Computed values

A Zn atom (neighbours O at 1.90, 1.96 and 2.10 Å; H at 1.72 Å; nearest metal Zn at 2.94 Å; 1.72 Å from the defect) at an O vacancy holding one H (charge -1; as H on metal; the missing O was bonded to 3 In and 1 Zn; nearest metals In at 2.1 Å, Zn at 2.3 Å, In at 2.5 Å, In at 2.8 Å and Ga at 3.0 Å) in glassy InGaZnO$_{4}$ was studied in HSE06 ΔSCF on r²SCAN geometries (remark: not checked against measurements; a learned potential made the glass; it may ionize in a larger cell; metals trap two of the electrons, and in HSE06 such forms are almost never as stable as charge +1; includes a lasting rearrangement of the glass; without the cell's charged background, about 0.2 eV higher per unit of positive charge), where its core-electron binding energy shift ΔCEBE of Zn 2p from the Zn mean in the defect-free film equals 0.22 eV.